DFT results

| compound | space group | case | theory | remark | result |
|---|---|---|---|---|---|
| tetragonal (P42/nmc) ZrO2 with Sr on 3.12% of the cation sites and compensating vacancies on 1.56% of the O sites | - | clamped to the polar phase's (111) plane at +3% biaxial strain, in its own lowest orientation, one quasi-random Zr31SrO63 cell | r²SCAN+rVV10 | the tetragonal cell is distorted, and is tetragonal only on average | average effective coordination number of Sr 6.5; mean bond length at Sr sites 2.486 Å; average effective coordination number of Zr 6.4; mean bond length at Zr sites 2.145 Å; average effective coordination number of O 3.3; mean bond length at O sites 2.149 Å |
| α-quartz O2Si | P3221 | N at the O position, spin magnetic moments of 1 and 0 μB in charge states 0 and -1, respectively | HISS | this method missed its lab check | charge-state transition level (0/-) referenced to the VBM 4.54 eV; charge-state transition level (0/-) under the CBM 4.44 eV |
| amorphous phase of In-Ga-Zn-O with 1:1:2 cation stoichiometry | - | O atom (bonded to 1 In and 2 Ga; 2.95 Å from the defect) at interstitial H (charge -1; as a hydroxyl; nearest metals Zn at 2.6 Å, Zn at 2.6 Å, Ga at 2.6 Å, Ga at 2.6 Å and In at 2.9 Å) | r²SCAN | not checked against measurements; a learned potential made the glass; metals trap two of the electrons, and in HSE06 such forms are almost never as stable as charge +1; includes a lasting rearrangement of the glass; without the cell's charged background, about 0.2 eV higher per unit of positive charge; with the core hole its sign may differ | initial-state chemical shift of the O 1s binding energy from its mean in the defect-free film 0.32 eV; initial-state ΔBE(O 1s) vs. the same atom without the defect -0.45 eV |
| monoclinic ZrO2 | P21/c | C on O's site next to Si on Zr's site, charge +2, at a 3-fold site of O, C1 symmetry | HSE06 at r²SCAN's lattice | - | mean separation of the defect's carbon atom from 2 neighbouring oxygen atoms 1.431 Å; mean separation of the defect's silicon atom from 2 neighbouring oxygen atoms 1.738 Å |